First-principles data

r2SCAN+U+rVV10 run on K4MnCl6 (potassium hexachloromanganate(II)) (R-3c), (05-54) surface plane finished: surface energy = 0.35 J/m2
r2SCAN meta-GGA run on MnRuCuAl2 (I4mm) finished: largest atomic moment = 3.81 μB, magnetisation = 0.00 T, size of the spin polarisation at Fermi level = 0.00 %, lead of parallel spins over the best other order = -53 meV per magnetic atom
r2SCAN+rVV10 run on AlGeBi (Pm) finished: density = 6.80 g/cm³, energy above competing phases = 59 meV/atom, cohesive energy = 3.39 eV/atom, states at Fermi level = 0.21 per eV per atom
r2SCAN meta-GGA run on Ca2CuZnSn2 (P3m1) finished: bulk modulus = 51 GPa
HSE06 hybrid DFT run on BiPtRhIrO6 (C2) finished: calculated least direct gap = 1.72 eV
r2SCAN meta-GGA run on intermetallic MgFe2Ir4Al (P4/mmm) finished: energy above competing phases = -2 meV/atom, states at Fermi level = 0.15 per eV per atom
r2SCAN meta-GGA run on gallium carbide Ga5C (Aem2) finished: net magnetic moment = 0.00 μB/atom
r2SCAN+rVV10 run on rhodium vanadium sulfide RhVS4 (P1) finished: volume = 16.7 Å³/atom
r2SCAN+U run on NiSi2O5 (Pbcn) finished: density = 3.68 g/cm³, energy above competing phases = 71 meV/atom
r2SCAN+U run on inverse spinel CuFe2O4 (Imma) finished: formation energy = -1.42 eV/atom; vs observed: CuFe2O4 (phase not stated): formation enthalpy -230.69 kcal/mol, or -1.4291 eV/atom (single crystal, 298 K)
HSE06 hybrid DFT run on magnesium manganese nitride Mg3Mn2N4 (C2/m) finished: largest atomic moment = 3.24 μB, magnetisation = 0.00 T, lead of parallel spins over the best other order = -193 meV per magnetic atom
r2SCAN+rVV10 run on TlAgSn2Te2 (P3m1) finished: formation energy = -0.10 eV/atom
r2SCAN+rVV10 run on cadmium thorium telluride CdTh4Te3 (Im-3m) finished: net magnetic moment = 0.00 μB/atom
r2SCAN meta-GGA run on MgBeAlNbN4 (Pc) finished: volume = 11.0 Å³/atom
r2SCAN meta-GGA run on BeO (I41md) finished: density = 2.40 g/cm³, energy above competing phases = 354 meV/atom, cohesive energy = 5.94 eV/atom; vs observed: BeO (P63mc): density 3 g/cm³ (fiber), cohesive energy 6.12 eV per atom (heats of formation)
r2SCAN meta-GGA run on lanthanum platinum niobium oxide LaPtNbO6 (P2_1/m) finished: volume = 12.9 Å³/atom